Ca₅CdCu₂ (space group Fmmm, orthorhombic), Sr substitutional on Ca (Sr_Ca) (9-fold site), 1 in 20 | HSE06 | near-Fermi-level density of states (DOS, window half-width ≈ 0.4 eV) 0.556 states/eV per atom
tetragonal O₃PbTi (space group P4mm, tetragonal), Sb substitutional on Ti (Sb_Ti), 1 in 8 | PBEsol | theoretical occupied-unoccupied gap 0.000 eV
RuTa₂ (space group P3̄m1, trigonal), Nb substitutional on Ta (Nb_Ta) (next to 5 Ru and 3 Ta), 1 in 24 | MACE-MPA-0 (machine-learned potential) | substitutional energy 0.14 eV
AuCaPtSr (space group F4̄3m, cubic), (110) surface plane, 10.2 Å film | TM (remark: doubtful: it includes the strain energy of another functional's geometry) | surface energy 0.75 J m⁻²
CuF₆Sb (space group Fm3̄m, cubic), P substitutional on Sb (P_Sb), 1 in 4 | PBEsol | substitutional energy -1.83 eV
CSc₂ (space group P3̄m1, trigonal), Au substitutional on Sc (Au_Sc), 1 in 18 | PBEsol | near-Fermi-level density of states (DOS, window half-width ≈ 0.4 eV) 0.740 states/eV per atom
Ni₂YZn₄ (space group P4₂/mnm, tetragonal), (001) surface plane, 6.0 Å film | PBEsol | surface energy 1.56 J m⁻²
Al₃Pt₂ (space group P3̄m1, trigonal), Zr substitutional on Al (Zr_Al) (6-fold site), 1 in 18 | r2SCAN | substitutional energy 1.17 eV
CoGe2 (space group I4/mcm) | r2SCAN | near-Fermi-level density of states (DOS, window half-width ≈ 0.2 eV) 0.395 states/eV per atom
Co₄Ga₃Zn (space group P4/mmm, tetragonal) | PET-OMat-S (machine-learned potential) | Hill shear modulus 78.11 GPa | Hill Young's modulus EH 203.2 GPa | single-crystal elastic constant C11 231.6 GPa | single-crystal elastic constant C12 143.4 GPa | single-crystal elastic constant C13 135.9 GPa | single-crystal elastic constant C33 235.8 GPa
AlInScY (space group F4̄3m, cubic), neutral Y-site vacancy (V_Y), 32-atom cell, from the pure elements | r2SCAN+D3(BJ)-ATM+SOC (remark: doubtful: it includes the strain energy of another functional's geometry) | formation enthalpy 1.19 eV
Al₄CuNi₂ (space group R3̄m, rhombohedral), (112̄0) surface plane, 10.1 Å film | rev-vdW-DF2 (remark: doubtful: it includes the strain energy of another functional's geometry) | surface energy 1.59 J m⁻²
AuI₇Pb₂ (space group P1̄, triclinic), (100) surface plane, 8.6 Å film | PBEsol | E_vac − E_CBM 4.92 eV
Mg₃N₈Si₃Y₂ (space group Pm, monoclinic), neutral H in an interstitial position (Hᵢ), 32-atom cell, from the pure elements | HSE06 (remark: doubtful: it includes the strain energy of another functional's geometry) | formation enthalpy 0.77 eV
Co₃Ge₄ (space group C2/m, monoclinic) | PBEsol | volume 13.7 Å^3/atom
F₃GaRb (space group P1̄, triclinic) | HSE06 | theoretical minimum direct band gap 6.585 eV